Computed values

r2SCAN+rVV10 run on Ba2ErPaO6 [C2/m] finished: ΔEf = -3.7 eV atom⁻¹
rev-vdW-DF2 run on ZrMo4O14 [P-1] finished: total magnetic moment per atom = 0.0 μB/atom
r2SCAN run on SrLaNi2O6 [Fm-3m], (110) slab finished: surface energy γ = 1.3 J m-2
r2SCAN run on MgAu2O4 [P21/c], (100) surface finished: E_vac − E_VBM = 6.3 eV
r2SCAN run on PbTeO3 [P41] finished: electronic contribution to the dielectric constant from r2SCAN = 4.94
r2SCAN run on ScAl16N17 [Cmc21] finished: average volume per atom = 11 Å3/atom
r2SCAN+rVV10 run on In4Bi3 [P21/m], (10-1) slab (remark: perhaps lowered by a distortion) finished: surface energy γ = 0.5 J m-2
r2SCAN+rVV10 run on TlYSe4 [I4/mcm] finished: total magnetic moment per atom = 0.0 μB/atom